| Crystal | Symmetry | Theory | Magnetic moment [μB per atom] |
|---|---|---|---|
| monoclinic La3AsS3 | Cc | r²SCAN+rVV10 | 0.00 |
| rhombohedral Li2CaMo2N4 | R-3m | DFT (r2SCAN) | 0.00 |